First-principles data

## orthorhombic CoFeHo (Imma, orthorhombic)
DFT-r2SCAN results
charge-current spin polarization P_j (majority spin positive): 19 %
lowest plasma frequency ω_p along any direction: 3.33 eV
free-carrier plasma frequency along the direction where it is highest: 3.87 eV
ρ_0λ: 16.8 10⁻¹⁶ Ω m²
ρλ along the best axis: 13.6 10⁻¹⁶ Ω m²
highest ρλ among the transport axes: 19.3 10⁻¹⁶ Ω m²

## orthorhombic AlNiNb (Amm2, orthorhombic)
DFT-r2SCAN results
charge-current spin polarization P_j (majority spin positive): 11 %
lowest plasma frequency ω_p along any direction: 1.74 eV
free-carrier plasma frequency along the direction where it is highest: 2.64 eV
ρ_0λ: 19.2 10⁻¹⁶ Ω m²
ρλ along the best axis: 14.8 10⁻¹⁶ Ω m²
highest ρλ among the transport axes: 32.3 10⁻¹⁶ Ω m²

## orthorhombic Zn₃Ni₁₃ (Amm2, orthorhombic)
DFT-r2SCAN results
charge-current spin polarization P_j (majority spin positive): 75 %
lowest plasma frequency ω_p along any direction: 4.60 eV
free-carrier plasma frequency along the direction where it is highest: 5.20 eV
ρ_0λ: 10.0 10⁻¹⁶ Ω m²
ρλ along the best axis: 9.3 10⁻¹⁶ Ω m²
highest ρλ among the transport axes: 10.5 10⁻¹⁶ Ω m²

## rhombohedral Al₃CuHf₂ (R3̄m, rhombohedral)
DFT-r2SCAN results
charge-current spin polarization P_j (majority spin positive): -11 %
lowest plasma frequency ω_p along any direction: 3.70 eV
free-carrier plasma frequency along the direction where it is highest: 3.85 eV
ρ_0λ: 14.9 10⁻¹⁶ Ω m²
ρλ along the best axis: 14.1 10⁻¹⁶ Ω m²
highest ρλ among the transport axes: 15.3 10⁻¹⁶ Ω m²

## Gd2LuNi9 (R3m)
DFT-r2SCAN results
charge-current spin polarization P_j (majority spin positive): 10 %
lowest plasma frequency ω_p along any direction: 2.24 eV
free-carrier plasma frequency along the direction where it is highest: 2.50 eV
ρ_0λ: 20.5 10⁻¹⁶ Ω m²
ρλ along the best axis: 19.5 10⁻¹⁶ Ω m²
highest ρλ among the transport axes: 22.7 10⁻¹⁶ Ω m²

## MnP-type nickel monosilicide
DFT-r2SCAN results
charge-current spin polarization P_j (majority spin positive): 0.00 %
lowest plasma frequency ω_p along any direction: 5.06 eV
free-carrier plasma frequency along the direction where it is highest: 5.71 eV
ρ_0λ: 12.9 10⁻¹⁶ Ω m²
ρλ along the best axis: 10.9 10⁻¹⁶ Ω m²
highest ρλ among the transport axes: 15.2 10⁻¹⁶ Ω m²

## cubic BeRh₂Ti (Fm3̄m, cubic)
DFT-r2SCAN results
charge-current spin polarization P_j (majority spin positive): 0.00 %
lowest plasma frequency ω_p along any direction: 2.21 eV
free-carrier plasma frequency along the direction where it is highest: 2.21 eV
ρ_0λ: 56.6 10⁻¹⁶ Ω m²
ρλ along the best axis: 56.6 10⁻¹⁶ Ω m²
highest ρλ among the transport axes: 56.6 10⁻¹⁶ Ω m²

## orthorhombic AlGaFe (Pmmm, orthorhombic)
DFT-r2SCAN results
charge-current spin polarization P_j (majority spin positive): 0.00 %
lowest plasma frequency ω_p along any direction: 1.32 eV
free-carrier plasma frequency along the direction where it is highest: 2.16 eV
ρ_0λ: 76.4 10⁻¹⁶ Ω m²
ρλ along the best axis: 61.3 10⁻¹⁶ Ω m²
highest ρλ among the transport axes: 116.7 10⁻¹⁶ Ω m²

## ZrMnRh2 (P4/mmm)
DFT-r2SCAN results
charge-current spin polarization P_j (majority spin positive): -36 %
lowest plasma frequency ω_p along any direction: 3.74 eV
free-carrier plasma frequency along the direction where it is highest: 5.09 eV
ρ_0λ: 18.3 10⁻¹⁶ Ω m²
ρλ along the best axis: 11.8 10⁻¹⁶ Ω m²
highest ρλ among the transport axes: 25.4 10⁻¹⁶ Ω m²

## tetragonal GaCo₂Hf₂ (P4/mbm, tetragonal)
DFT-r2SCAN results
charge-current spin polarization P_j (majority spin positive): 0.00 %
lowest plasma frequency ω_p along any direction: 2.45 eV
free-carrier plasma frequency along the direction where it is highest: 3.65 eV
ρ_0λ: 18.4 10⁻¹⁶ Ω m²
ρλ along the best axis: 13.6 10⁻¹⁶ Ω m²
highest ρλ among the transport axes: 22.5 10⁻¹⁶ Ω m²

## GdMnAl4 (Cmcm)
DFT-r2SCAN results
charge-current spin polarization P_j (majority spin positive): 0.00 %
lowest plasma frequency ω_p along any direction: 2.15 eV
free-carrier plasma frequency along the direction where it is highest: 3.87 eV
ρ_0λ: 21.8 10⁻¹⁶ Ω m²
ρλ along the best axis: 13.8 10⁻¹⁶ Ω m²
highest ρλ among the transport axes: 40.1 10⁻¹⁶ Ω m²

## rhombohedral GaRh₃Ho₂ (R3̄m, rhombohedral)
DFT-r2SCAN results
charge-current spin polarization P_j (majority spin positive): 0.00 %
lowest plasma frequency ω_p along any direction: 3.26 eV
free-carrier plasma frequency along the direction where it is highest: 4.90 eV
ρ_0λ: 16.8 10⁻¹⁶ Ω m²
ρλ along the best axis: 11.5 10⁻¹⁶ Ω m²
highest ρλ among the transport axes: 21.8 10⁻¹⁶ Ω m²